Calculated properties

formula & functional & result & experiment \\
\hline
Ge/AlAs on AlAs(110) & HSE06 with spin–orbit coupling & valence-band edge of Ge above that of AlAs 1.275 eV; calculated band gap of Ge 0.670 eV; calculated band gap of AlAs 1.992 eV & the interface of Ge with AlAs: valence band offset = 0.95 eV (Ge's edge is the higher) \\
MgSe/InP on InP(110) & HSE06 with spin–orbit coupling & valence-band edge of MgSe above that of InP -1.381 eV; calculated band gap of MgSe 3.533 eV; calculated band gap of InP 1.384 eV & - \\
In$_{0.4375}$Al$_{0.5625}$As$_{0.875}$P$_{0.125}$–MgS$_{0.5625}$Se$_{0.125}$Te$_{0.3125}$ heterointerface on a (110) InP substrate & HSE06 with spin–orbit coupling & valence-band edge of In$_{0.4375}$Al$_{0.5625}$As$_{0.875}$P$_{0.125}$ above that of MgS$_{0.5625}$Se$_{0.125}$Te$_{0.3125}$ 0.964 eV; calculated band gap of In$_{0.4375}$Al$_{0.5625}$As$_{0.875}$P$_{0.125}$ 1.541 eV; calculated band gap of MgS$_{0.5625}$Se$_{0.125}$Te$_{0.3125}$ 2.881 eV & - \\
KSbO3/NaTaO3 on SrTiO3(001) & a dielectric-dependent hybrid with spin–orbit coupling & valence-band edge of KSbO$_3$ above that of NaTaO$_3$ -0.138 eV; calculated band gap of KSbO$_3$ 1.436 eV; calculated band gap of NaTaO$_3$ 4.452 eV & - \\